Calculated properties

DFT-LDA predicts that ordered InGa₀.₅Al₀.₅O₃ [P6̄m2] (+1.6% strain along [0001], no Poisson relaxation) has a m_e* of 0.21 m_0.